Simulation summary

Ru by AM05 → longitudinal speed of sound 7.14 km/s, transverse speed of sound 4.17 km/s, Debye temperature 582 K; vs experiment: longitudinal speed of sound 6534 m/s (hcp), transverse speed of sound 3740 m/s (hcp), Debye temperature 580 K (A3)
Ce-Pd-Bi compound Ce3Pd3Bi4 (No. 220) by optB86b-vdW → longitudinal speed of sound 3.53 km/s, transverse speed of sound 1.85 km/s, Debye temperature 212 K